DFT results

DD-PBE0 on HSE06 geometries run on Ge-I, Cd at a substitutional site, at the measured lattice, charge -1, spin 1/2, about Cs symmetry, nucleus: Ge with 3 Ge at 2.42 to 2.43 Å and 1 Cd at 2.58 Å, with the most spin (remark: probably depends on the cell's size; sensitive to the k-mesh; the isotropic part lacks core polarization) finished: isotropic ⁷³Ge hyperfine constant = -21.2 MHz, anisotropic ⁷³Ge hyperfine coupling constant b (A∥ = a + 2b) = -8.74 MHz